{"compound": "tetragonal HfPd7P2", "space_group": "I4/mmm, tetragonal", "method": "r²SCAN", "hafnium 5d density of states at the Fermi energy per eV per hafnium atom": 0.19, "palladium 4d density of states at the Fermi energy per eV per palladium atom": 0.26, "phosphorus 3p density of states at the Fermi energy per eV per phosphorus atom": 0.51}
{"compound": "tetragonal NbCuSi", "space_group": "I4/mmm, tetragonal", "method": "r²SCAN", "niobium 4d density of states at the Fermi energy per eV per niobium atom": 0.40, "copper 3d density of states at the Fermi energy per eV per copper atom": 0.048, "silicon 3p density of states at the Fermi energy per eV per silicon atom": 0.093}
{"compound": "monoclinic Y2InGe", "space_group": "P2_1/m, monoclinic", "method": "r²SCAN", "yttrium 4d density of states at the Fermi energy per eV per yttrium atom": 0.96, "indium 5s density of states at the Fermi energy per eV per indium atom": 0.010, "indium 5p density of states at the Fermi energy per eV per indium atom": 0.32, "germanium 4s density of states at the Fermi energy per eV per germanium atom": 0.010, "germanium 4p density of states at the Fermi energy per eV per germanium atom": 0.17}
{"compound": "Ti4RhC2S", "space_group": "P-6m2", "method": "r²SCAN", "titanium 3d density of states at the Fermi energy per eV per titanium atom": 0.36, "rhodium 4d density of states at the Fermi energy per eV per rhodium atom": 0.40, "carbon 2p density of states at the Fermi energy per eV per carbon atom": 0.035, "sulfur 3p density of states at the Fermi energy per eV per sulfur atom": 0.023}